DFT results

Q: What does CCSD(T)//ωB97X-D3(BJ) give for gaseous SiF2(NMe2) (name: (dimethylamido)difluorosilicon) (remark: not checked against measurements)?
A: The vertical ionization potential is 8.13 eV, the adiabatic ionization energy (AIE) is 7.05 eV, the EA (vertical) is 0.90 eV, the adiabatic EA is 1.77 eV and the VDE of the anion is 2.69 eV.

Q: What does HSE06 on r2SCAN geometries give for an O atom (bonded to 2 In and 2 Zn; 3.20 Å from the defect) at an O vacancy holding one H (charge -1; as H on metal; the missing O was bonded to 1 In and 2 Zn; nearest metals Zn at 1.9 Å, Zn at 2.2 Å, In at 2.4 Å, In at 2.8 Å and Zn at 3.1 Å) in In-Ga-Zn oxide (amorphous, 2:1:3 metal atomic ratio) (remark: such values missed their lab check; a learned potential made the glass; it may ionize in a larger cell; metals trap two of the electrons, and in HSE06 such forms are almost never as stable as charge +1)?
A: The nuclear quadrupole coupling constant C_Q of ¹⁷O is 3.95 MHz.

Task: estimate the transition-state theory on r2SCAN+rVV10 result for the reaction SiH3CH3(g) → SiH2CH3* + H* (dissociative adsorption) at two neighbouring top atoms (bare C and bare C) on otherwise H-terminated 4H-SiC(000-1) (periodic surface cell, 0.98 nm²) (remark: this method missed its lab check on barriers; a spin crossing wasn't calculated; its electronic state is in doubt).
Answer: log₁₀ of the rate of crossing the barrier from the gas, per free site, in s⁻¹, at p = 1 Torr and T = 1100 °C 2.4, log₁₀ of the rate of crossing the barrier from the gas, per free site, in s⁻¹, at p = 1 Torr and T = 1350 °C 2.5 and log₁₀ of the rate of crossing the barrier from the gas, per free site, in s⁻¹, at p = 1 Torr and T = 1600 °C 2.6

Task: estimate the PBE0-D3(BJ)//ωB97X-D3(BJ) result for the gas-phase protolysis MoH2Cp2 + HCOOH → MoH(HCOO)Cp2 + H2 (remark: the same calculation in ωB97M-V missed its lab check on activation energies).
Answer: Δ‡H at 298 K (singlet PES, referenced to separated reactants) 137.9 kJ mol⁻¹

Task: estimate the PBEsol on r2SCAN+rVV10 geometries result for a free-standing (100) slab of antipolar orthorhombic (Pbca) HfO2 with 6 cation layers (indexed in a 10.0 × 5.2 × 5.0 Å basis, double-sided HF adsorption, 1 per side per 26 Å² cell) (remark: not checked against measurements).
Answer: surface energy per unit area (mean of both faces, relative to the crystal and free HF at 0 K) 0.54 J/m2, relative energy (references: bulk monoclinic P21/c and free HF, 0 K) 191.0 meV per cation, relative energy of the parent bulk polymorph, referenced to bulk monoclinic P21/c 42.3 meV per cation and ΔE_ads per HF vs. the bare slab (exothermic if negative) -2.305 eV

Task: estimate the RPBE//r2SCAN+rVV10 result for the etch step *NbO + *F → NbOF(g) (the Nb is an adatom, and takes F from the terrace) on Nb(110) with a terrace F coverage of 0.8 nm⁻² (1.23 nm^2 surface supercell) (remark: not checked against measurements; the open-shell product is less sure).
Answer: E_des of the gaseous product 3.66 eV and E_des (from the most stable adsorbed form found) 4.07 eV

Task: estimate the r2SCAN result for an In atom (bonded to 6 O; 3.83 Å from the defect) at an O vacancy holding one H (charge +1; as H on metal; the missing O was bonded to 1 In, 1 Ga and 2 Zn; nearest metals Ga at 2.0 Å, Zn at 2.2 Å, Zn at 2.4 Å, In at 3.0 Å and Ga at 3.1 Å) in InGaZnO4 with an amorphous structure (remark: not checked against measurements; a learned potential made the glass; without the cell's charged background, about 0.2 eV higher per unit of positive charge; with the core hole its sign may differ).
Answer: initial-state ΔBE(In 1s) vs. the In mean in the defect-free film -0.21 eV and In 1s BE shift (initial state only, same atom, defective minus pristine) 0.26 eV

As measured, Al3Ir (P63/mmc) has c = 7.756 Å (Na3As type).
Task: estimate the PBEsol result for Al3Ir in P63/mmc (remark: the lattice has imaginary phonons at 295 K in one or more functionals).
Answer: a-axis length 4.2681 Å and c-axis length 7.7338 Å

Q: What does LDA give for wurtzite Al0.83Sc0.17N with compensating vacancies on 2.08% of the cation sites and compensating vacancies on 2.08% of the N sites (stress-free, one quasi-random Al39Sc8N47 cell, single domain)?
A: The elastic stiffness C11 is 318 GPa, the elastic stiffness C12 is 145 GPa, the elastic stiffness C13 is 118 GPa, the elastic stiffness C33 is 229 GPa and the elastic stiffness C44 is 97 GPa.

Task: estimate the transition-state theory on optB88-vdW//r2SCAN+rVV10 result for bis(cyclopentadienyl)ruthenium adsorbed on a full inhibitor layer of pyridine (bound by pyridine → pyridine*; 2.5 per nm²) on bare Ru(0001) (1.57 nm² cell) (remark: not checked against measurements; with estimated vibrations).
Answer: Arrhenius desorption activation energy of the intact molecule at 250 °C 0.74 eV, base-10 logarithm of the rate constant for desorption of the intact molecule in s⁻¹ at 150 °C 7.4, base-10 logarithm of the rate constant for desorption of the intact molecule in s⁻¹ at 250 °C 9.1 and base-10 logarithm of the rate constant for desorption of the intact molecule in s⁻¹ at 350 °C 10.3

Task: estimate the r2SCAN+rVV10 result for a freestanding (010)-oriented ZrO2 thin film 4 cation layers thick, cut from the ferroelectric orthorhombic Pca2_1 phase (polar c axis, bare surfaces) (remark: not checked against measurements).
Answer: normalised mid-film polar displacement δ/δ_bulk along the bulk displacement direction 115 %, absolute in-plane polar displacement of the cations with respect to the anions at mid-film 0.332 Å and abs. OOP polar displacement, cations vs. anions, film center 0.000 Å

Task: estimate the r2SCAN+rVV10 result for HfO2 (polar orthorhombic, Pca2_1) co-doped with Al on 12.5% and Ge on 6.25% of cation sites, with charge-compensating vacancies on 3.12% of the O sublattice (fully relaxed (zero stress), one Hf26Al4Ge2O62 SQS realization, single ferroelectric domain, Voigt axes 1 ∥ long lattice vector and 3 ∥ P counted from fluorite) (remark: not checked against measurements; the polar phase is strongly distorted).
Answer: clamped-film piezoelectric coefficient d33,f along c -6.42 pm/V

Task: estimate the PBE0-D3(BJ)//ωB97X-D3(BJ) result for the gas-phase ion-pair formation e⁻ + SbPhCl2 → SbPhCl⁺ + Cl⁻ + e⁻ (remark: not checked against measurements).
Answer: thermodynamic threshold energy at 0 K 7.21 eV

Q: What does rev-vdW-DF2 with spin-orbit coupling give for an antiparallel bilayer of H-WTe2 on H-MoTe2 in AbA BaB stacking (site order bottom to top, uppercase = anion, coherently strained layers) (remark: not checked against measurements)?
A: The VBM at K relative to the vacuum level above is -4.652 eV, the fraction of the VBM state localized on layer 1 from the bottom is 4 %, the fraction of the VBM state localized on layer 2 from the bottom is 96 %, the CBM at 0.57 of Γ→K vs. vacuum (top surface) is -3.968 eV, the proportion of the conduction-band-edge state localised in layer 1 from the bottom is 60 % and the proportion of the conduction-band-edge state localised in layer 2 from the bottom is 40 %.

Q: What does r2SCAN+rVV10 give for the reaction Si-CH3 + H2O → Si-OH + CH4 of one molecule with one Si-CH3 bond in Si40C44H60 model of a-SiC:H at 42 at% H (single typical site, bond length 1.89 Å, first shell of target Si: 4 C, of leaving C: 3 H and 1 Si, angles to the bond at C: 104°, 109°, 122°) (remark: not checked against measurements; the glass is a bond-switching model)?
A: The insertion energy of the intact molecule from the gas phase to a site beside the bond in the empty glass is -0.43 eV.

Task: estimate the transition-state theory on optB88-vdW//r2SCAN+rVV10 (no better than guessing on published processes) result for the initial uptake of MoOCl4 after the inhibitor (dimethylamino)trimethylsilane (100 Pa; a full layer wherever it stays) on bare Mo(110) surface relative to amorphous SiO2 with 4.1 OH nm⁻² (partial pressure of the precursor: 10 Pa) (remark: r2SCAN+rVV10 missed its lab check on sticking probabilities; first steps on ideal surfaces, not a film's selectivity; one patch of a glass that a learned potential made; the slab has a lower form; this approach missed its lab check on selectivity; uptake on Mo(110) may be too high).
Answer: decadic logarithm of the uptake rate ratio r(Mo(110))/r(SiO2) at 250 °C 17.4

Q: What does r2SCAN give for the complex formed by an O-site vacancy and an interstitial H atom in ordered Hf0.5Zr0.5O2 in Pc (polar orthorhombic phase, Hf and Zr in alternate (001) planes, charge -2, at a 3-fold site of O, C1 symmetry, local vibrational mode: the highest of 2)?
A: The harmonic wavenumber is 1586 cm-1 and the wavenumber ν̃ in the harmonic approximation for ²H on the defect's H site is 1126 cm-1.

Task: estimate the vdW-DF2 result for H2O on an otherwise clean Re(0001) surface (molecular adsorbate, areal density 0.95 nm⁻²) (remark: the same calculation in r2SCAN+rVV10 missed its lab check).
Answer: binding energy to the surface (negative if bound) -0.41 eV

Task: estimate the r2SCAN+rVV10 result for Zr on W's site beside an adatom of H in free-standing monolayer 2H-WSe2 (remark: the same atoms are lower as another defect; not checked against measurements).
Answer: binding energy of the complex (energy cost of separating the pair) for neutral pair from neutral constituents 1.50 eV

Q: What does scalar-relativistic MP2 give for a free pair of neutral rhodium and tellurium atoms (lowest state found, impact parameter b = 0, vs. E_cm) (remark: not checked against measurements)?
A: The apsis of the collision at 1 eV is 1.848 Å, the apsis of the collision at 30 eV is 1.466 Å and the apsis of the collision at 100 eV is 1.218 Å.

Q: What does DD-PBE0 on HSE06 geometries give for a Ge-on-N substitution in wurtzite AlN in P63mc (charge +1, spin 1, about Cs symmetry, nucleus: Al with 4 N at 1.86 to 2.28 Å and 1 Ge at 2.42 Å, 2.42 Å from the atom with the most spin)?
A: The ²⁷Al C_Q is 15.7 MHz and the ∫(ρ↑ − ρ↓) dV over the atom's Voronoi cell is 0.108 electrons.

Task: estimate the scalar-relativistic LDA result for an isolated pair of neutral Ne and As atoms (lowest electronic state found, relative to the separate atoms) (remark: not checked against measurements).
Answer: energy relative to the separated atoms at R = 0.15 Å 10958.0 eV, energy relative to the separated atoms at R = 0.2 Å 6319.0 eV, energy relative to the separated atoms at R = 0.25 Å 4040.4 eV, energy relative to the separated atoms at R = 0.3 Å 2653.9 eV, energy relative to the separated atoms at R = 0.35 Å 1798.0 eV and energy relative to the separated atoms at R = 0.4 Å 1256.6 eV

Task: estimate the a collision-limit estimate on ωB97M-V//PBE0-D3(BJ) result for the gas-phase reaction Al(allyl)Me2 → AlMe2 + allyl (remark: not checked against measurements).
Answer: log10 of an upper bound on the high-pressure rate constant in s⁻¹ at 200 °C -14.0, log10 of an upper bound on the high-pressure rate constant in s⁻¹ at 300 °C -8.3 and log10 of an upper bound on the high-pressure rate constant in s⁻¹ at 400 °C -4.3

Task: estimate the a collision-limit estimate on r2SCAN-D4//PBE0-D3(BJ) result for the gas-phase reaction Sn(iPr)Cl3 → SnCl3 + iPr (remark: not checked against measurements).
Answer: log10 of an upper bound on the high-pressure rate constant in s⁻¹ at 200 °C -5.4, log10 of an upper bound on the high-pressure rate constant in s⁻¹ at 300 °C -1.0 and log10 of an upper bound on the high-pressure rate constant in s⁻¹ at 400 °C 2.1